First-principles data

When wurtzite Al0.67Sc0.33N in which Zn replaces 6.25% of the cations and 2.08% of the N sites are left vacant for charge compensation (zero stress, one Al29Sc16Zn3N47 SQS supercell, best unconstrained minimum-energy path found for switching 48 f.u.) is calculated with HSE06 on r2SCAN+rVV10 geometries, the theoretical energy gap (at the transition state) is 2.51 eV. We ran HSE on Ge/Ti co-substituted Pca2₁ ZrO2 (Ge on 3.12% of cation sites, Ti on 3.12% of cation sites) (fully relaxed Zr30GeTiO64 supercell, one special quasi-random structure) (remark: not checked against measurements) and found that its theoretical energy gap (counting any defect levels) is 4.84 eV. When the 16-formula-unit anatase TiO2 cell containing 1 Be_Ti and 2 F_O (lowest-energy config. found, stress σ = 0, s.g. P1) is calculated with HSE06 on r2SCAN+rVV10 geometries (remark: not checked against measurements), the theoretical energy gap is 3.68 eV. When polar orthorhombic (Pca21) Hf0.5Zr0.5O2 with Y on 6.25% of the cation sites and compensating vacancies on 1.56% of the O sites (zero stress, one Hf15Zr15Y2O63 SQS supercell, best unconstrained minimum-energy path found for switching 32 f.u.) is calculated with HSE06 on r2SCAN+rVV10 geometries, the theoretical energy gap (at the transition state) is 5.34 eV. We ran GGA-PBEsol on wurtzite AlN containing 33.3 at.% neodymium relative to total cations (fully relaxed Al32Nd16N48 supercell, one special quasi-random structure) (remark: the same calculation in HSE06 missed its lab check; 4f levels left out) and found that its theoretical energy gap (counting any defect levels) is 2.12 eV. We ran HSE06 on r2SCAN+rVV10 geometries on the antipolar Pbca phase of ZrO2 with Ca substituted on 9.38% of the cation sites and 4.69% of the O sites vacant for charge compensation (fully relaxed Zr29Ca3O61 supercell, one special quasi-random structure) (remark: not checked against measurements) and found that its theoretical energy gap (counting any defect levels) is 5.30 eV. We ran HSE06 on r2SCAN+rVV10 geometries on P42/nmc-phase HfO2 whose cation sites are 6.25% In and whose O sites are 1.56% vacant, the vacancies compensating the dopant (lattice-matched to the polar phase's (111) plane under -2% biaxial strain, own minimum-energy orientation, cation disorder from a single Hf30In2O63 SQS) (remark: not checked against measurements; the tetragonal cell is distorted, and is tetragonal only on average) and found that its theoretical energy gap (counting any defect levels) is 5.51 eV. We ran HSE06 on r2SCAN+rVV10 geometries on wurtzite MgO (unstressed P63/mmc structure) (remark: not checked against measurements; the wurtzite cell's phonons weren't tested) and found that its theoretical energy gap is 5.12 eV. When polar orthorhombic (Pca21) Hf0.5Zr0.5O2 with Sr on 3.12% of the cation sites and compensating vacancies on 1.56% of the O sites (zero external stress, one special quasi-random Zr16Hf15SrO63 cell, domain-wall-free switching with interchange of the spacer and polar layers) is calculated with HSE06 on r2SCAN+rVV10 geometries, the theoretical energy gap (at the transition state) is 5.42 eV. When wurtzite Al0.67Sc0.33N containing 33.3 at.% gallium relative to total cations (stress-free, one Sc16Al16Ga16N48 SQS, homogeneous ferroelectric reversal along the path through the layered-hexagonal nonpolar reference) is calculated with HSE06 on r2SCAN+rVV10 geometries, the theoretical energy gap (at the transition state) is 2.97 eV. When monolayer GeSe in the SnS structure (biaxial strain of -2%, optimized from a polar starting geometry) is calculated with GGA-PBEsol (remark: not checked against measurements), the theoretical energy gap is 0.52 eV. When antipolar orthorhombic (Pbca) HfO2 doped with 6.25 cat.% Si (lattice-matched to the polar phase's (001) plane under +3% biaxial strain, own minimum-energy orientation, cation disorder from a single Hf30Si2O64 SQS) is calculated with r²SCAN (remark: not checked against measurements), the theoretical energy gap (counting any defect levels) is 4.45 eV. When Al-doped polar orthorhombic (Pca2_1) Hf0.5Zr0.5O2 with Al on 6.25% of cation sites, compensating vacancies on 1.56% and uncompensated vacancies on 1.56% of the O sites (fully relaxed Hf15Zr15Al2O62 supercell, one special quasi-random structure) is calculated with HSE06 on r2SCAN+rVV10 geometries (remark: not checked against measurements), the theoretical energy gap (counting any defect levels) is 2.14 eV. We ran r²SCAN on polar orthorhombic (Pca21) Hf0.5Zr0.5O2 with Mg on 3.12% of the cation sites and compensating vacancies on 1.56% of the O sites (clamped to the polar phase's (111) plane at 0% biaxial strain, in its own lowest orientation, one quasi-random Zr16Hf15MgO63 cell) (remark: not checked against measurements) and found that its theoretical energy gap (counting any defect levels) is 4.17 eV. We ran HSE06 on r2SCAN+rVV10 geometries on polar orthorhombic (Pca21) HfO2 with Sr on 3.12% of the cation sites and compensating vacancies on 1.56% of the O sites ((111) film at -3% biaxial strain, one quasi-random Hf31SrO63 cell, uniform polarization reversal with oxygen crossing the cation planes, through Pbcm) and found that its theoretical energy gap (at the transition state) is 5.05 eV. When rutile TiO2 with 4 Ti replaced by In and 4 by Ta in a supercell of 8 formula units (lowest-energy config. found, stress = 0, SG P-421m) is calculated with DD-PBE0 on r2SCAN+rVV10 geometries (remark: not checked against measurements), the theoretical energy gap is 4.41 eV.